Simulation summary

According to DLPNO-CCSD(T)/CBS//B3LYP-D4 plus ωB97M-V/SMD solvation, the aqueous oxidation of the Si-H bond of Si(SiH3)(CH3)(OH)-H (a cluster model of silicon with carbon) by HO2⁻ (3 further explicit waters, etchant at 1 mol/L, multistep oxidation) (remark: this method missed its lab check; no saddle was found, so a constrained structure stands in for it) has a Gibbs energy of activation Δ‡G for TS1 measured from the isolated reactants (formation of the Si-O bond, 25 °C) of 32.2 kJ/mol. According to r2SCAN+rVV10, RuO4 adsorbed on a full inhibitor layer of benzotriazole (bound by benzotriazole → C6H4N3* + ½ H2; 4.7 per nm²), less one molecule per cell, on clean (111) facet of Cu (1.48 nm² cell) (remark: not checked against measurements; it binds more strongly between the inhibitors; the adsorbed precursor is ionized, so this holds only at about one per cell) has an adsorption energy for molecular (undissociated) adsorption, negative if favourable of -0.77 eV. According to RPBE on rescaled rev-vdW-DF2 geometries, a single tantalum atom substituted into the platinum lattice 2.3 Å beneath the (111) face (remark: the same calculation in rev-vdW-DF2 missed its lab check on pure metals) has a Ta_Pt defect formation energy with chemical potentials from solid Ta and solid Pt of -3.86 eV and a segregation energy ΔE_seg referenced to a like site 4.6 Å beneath the surface (negative values favour this site) of -0.29 eV. At the PBE0-D3(BJ) level, gaseous Hf(NHtBu)4 shows an interatomic distance between the central hafnium atom and the nitrogen atom of the ligand of 2.042 Å, an IAO charge on the central Hf of 1.39 e and a Bader partial charge on the Hf centre of 2.50 e. At the PBE0-D3(BJ)/SMD//B3LYP-D4 with 12 explicit outer waters level, the conversion of aqueous [Sn(H2O)5]²⁺ to [Sn(H2PO4)(H2O)4]⁺ by uptake of H2PO4⁻ and loss of H2O (ligand, in any protonation state: phosphate) (remark: the same calculation in ωB97M-V/SMD missed its lab check; the method's mean absolute error on like measurements is 2.2 log units) shows a log10 of the stability constant at 25 °C of 0.4. At the RPBE level, trivalent Ge center back-bonded to two Ge atoms and one O atom near the Ge(001)/Al2O3 interface (0.3 Å into the Ge from interface 2, the lower (001) face of Ge against Al2O3, total charge 0, reaction: Ge• + HF → Ge-F + H) (remark: one path at one site in one model; the released atom ends up bonded, not free; the start was held apart, and is no minimum; not checked against measurements) shows a ΔE = E_final − E_initial of -0.22 eV. According to r2SCAN+rVV10//rev-vdW-DF2, ring cleavage of surface-bound cyclo[CH(O)CHCHCHCH] to give the open-chain species CHCHCHCHCHO* on Ni(111) (remark: not checked against measurements) has a ΔrE for separately adsorbed species of -0.34 eV. According to ωB97M-V//ωB97X-D3(BJ), gaseous InCl2(NEt2) (name: dichloro(diethylamido)indium) (remark: the ion is at best metastable) has a cation relaxation energy (E_relaxed − E_neutral geometry) of -0.59 eV.